P grain-boundary diffusion in fcc Cu along the Σ5 (210)[001] symmetric tilt boundary by RPBE (remark: the same calculation in r2SCAN missed its lab check) -> segregation energy from the energetically most favorable site in bulk copper (negative if exothermic) -0.79 eV